According to r²SCAN (on a learned potential's structures, which DFT didn't relax again where its forces were small, with any size correction from that potential's own relaxations), Be2Y2SiO7 (P2_1, #4) (ion: Cu, by: interstitial, directions: 1) has a migration energy of interstitial copper of 1.59 eV.